Simulation summary

Crystal	Case	Theory	Remark	Supercell dipole moment change due to adsorption, positive when the positive end points to the vacuum [e Å]	ZPE correction to E_ads [eV]	Harmonic adsorption entropy at 250 °C and 1 bar [J/(mol K)]
amorphous SiO₂ with a methylated surface, used as a model of SiOCH, having 2.8 Si-CH₃ and 1.4 OH per square nanometer	ethanol adsorbed, supercell area of 1.45 nm²	r2SCAN+rVV10	one patch of a glass that a learned potential made; the slab may have a lower form	0.07	0.06	-157